First-principles data

Nb3W3C5 (space group Cm) / DFT (r2SCAN) / mean density of states in a window of roughly ±0.4 eV centred on EF 0.380 states/eV per atom
Sb2S3 (space group P-3m1), sheet, 2 layers / rev-vdW-DF2 / EA 5.30 eV
Te11Se (space group P1) / DFT (r2SCAN) / computed largest Eg near the Fermi energy 0.529 eV / computed ε(lowest unoccupied) − ε(highest occupied) 0.529 eV
(11-20) Y4AgHg2In surface (space group R-3m), slab thickness = 12.9 Å / DFT (r2SCAN) / surface energy per unit area 1.00 J/m²
(101) BaCr2As2 surface (space group I4/mmm), slab thickness = 3.8 Å / DFT-PBEsol (remark: not the ground state) / average nearest-neighbor distance ⟨dNN⟩ 2.580 Å / z_max − z_min of the slab's atomic positions 2.531 Å / minimum distance between any two atoms 2.419 Å
Hf2ZrTiO8 (space group I-42m), neutral Hf vacancy, 24-atom cell / DFT-PBE (remark: doubtful: the moment doesn't fit the electron count, so bands are partly filled on this k-mesh) / total magnetization of the cell 1.311 μ_B / largest atomic spin magnetic moment 0.268 μ_B
silver arsenate (space group P-43n) / TPSS (remark: doubtful: it includes the strain energy of another functional's geometry) / ΔHf -0.56 eV/atom [measured: formation enthalpy -634.6 kJ/mol, or -0.82215 eV/atom]
GeBiSbTe4 (space group C2/m) / rev-vdW-DF2 / computed Eg^dir 0.413 eV [measured: GeBiSbTe4 (trigonal, R-3m): band gap 0.2 eV]